First-principles data

According to r2SCAN meta-GGA, Cl impurity in the Σ27 (115)/[1-10] symmetrical tilt grain boundary of fcc Cu (most stable site, solute coverage of 1 atom per 1.00 nm²) has a smallest Cl-Cu spacing around the Cl solute of 2.50 angstrom, a net atomic charge of the Cl solute (Bader) of -0.62 e and a site volume of the Cl solute from Voronoi tessellation of 13.5 Å3.
According to r2SCAN meta-GGA, Cl at the Cu(111)/Ta2N(0001) coincidence interface (trigonal Ta2N, Ta-terminated) (site of lowest segregation energy, one solute atom per 0.72 nm², near-coincidence match of 13:9 surface cells, in-plane rotation 13.9°, misfit accommodated by straining Ta2N -1.2% and -1.2%) (remark: an idealized interface, with no sites tried inside the Ta2N) has a smallest Cl-Cu spacing around the Cl solute of 2.35 angstrom, a smallest Cl-Ta spacing around the Cl solute of 2.39 angstrom, a smallest Cl-N spacing around the Cl solute of 3.03 angstrom, a net atomic charge of the Cl solute (Bader) of -0.80 e and a site volume of the Cl solute from Voronoi tessellation of 13.6 Å3.
At the r2SCAN meta-GGA level, Cl solute at the Cu(111)∥bcc-Ta(110) CSL interface (energetically most stable site, one solute per 0.78 nm², matched 14:10 in surface cells, 10.2° rotated, Ta at 3.1% and -2.7% strain) (remark: an idealized interface, with no sites tried inside the Ta) shows a smallest Cl-Cu spacing around the Cl solute of 2.32 angstrom, a smallest Cl-Ta spacing around the Cl solute of 2.41 angstrom, a net atomic charge of the Cl solute (Bader) of -0.81 e and a site volume of the Cl solute from Voronoi tessellation of 14.5 Å3.